minium (Pb3O4) | TM (remark: doubtful: it includes the strain energy of another functional's geometry) | E_f -1.1 eV/atom; vs measured: formation enthalpy = -734.7 kJ/mol, or -1.088 eV/atom (tetragonal, 298 K)
copper niobium selenide (CuNb2Se6) (space group C2/m, No. 12), sheet, 2 ML | rVV10 | E_vac − EF 5.2 eV
intermetallic HfPt5Al (space group P4/mmm, No. 123), neutral aluminum self-interstitial, 28-site supercell, all Δμ = 0 relative to the elemental phases | HSE06 (remark: doubtful: it includes the strain energy of another functional's geometry) | ΔEf -2.6 eV
(010)-oriented intermetallic La3Ni4Ga2 surface (space group C2/m, No. 12), 8.4 Å thick film | r2SCAN | mean density of states in a window of roughly ±0.2 eV centred on EF 0.812 states/eV per atom
Ca4H3F5 (space group P-43m, No. 215) | PBEsol | K0 70 GPa
CaTlI3 (space group P21/m), sheet, 4 layers | rVV10 | calculated direct band gap 2.942 eV
zirconium bismuth arsenide (Zr6Bi2As) (space group P31m, No. 157), indium dopant on a bismuth site, on 1 of 6 sublattice sites | r2SCAN+D3(BJ)+SOC | mean density of states in a window of roughly ±0.4 eV centred on EF 0.658 states/eV per atom
hafnium titanium vanadium oxide (HfTi2VO8) (space group Immm, No. 71), (010)-oriented surface, 9.8 Å thick film | r2SCAN | mean density of states in a window of roughly ±0.2 eV centred on EF 0.146 states/eV per atom | electron spin polarization in an energy window around EF 99.92 % | max. atomic spin moment ms 1.549 μ_B